Simulation summary

Task: estimate the finite-field PBEsol result for those unreacted O-H bonds that were held in place (3 per cell) around the step Hf-O-H* + ZnEt2 → Hf-O-ZnEt* + C2H6 (earlier: HfCl4 binds at O-H and loses Cl as HCl, then H2O replaces the grafted group's Cl with OH, releasing HCl (three times)) on alpha-cristobalite SiO$_{2}$ (101) surface carrying 4.9 × 10¹⁴ single silanols/cm² (cell covering 1.6 square nanometres) (remark: not checked against measurements; another conformer than in r2SCAN+rVV10; the product may have lower forms; each bond is taken as a local mode).
Answer: total stretching-mode intensity I$_{IR}$ after the reaction step (surface-normal field) 31 km/mol

Q: What does finite-field PBEsol give for those unreacted Si-H bonds that were held in place (14 per cell) around the step Cl* + H* → HCl(g) (with one atom from each of two neighbouring top atoms that aren't dimerised (GeH-Cl and GeH-H); each site atom also has an outer H) on otherwise H-passivated Si(001)-(2×1) surface (cell covering 2.4 square nanometres) (remark: not checked against measurements; each bond is taken as a local mode)?
A: The total stretching-mode intensity I$_{IR}$ before the reaction step (surface-normal field) is 157 km/mol.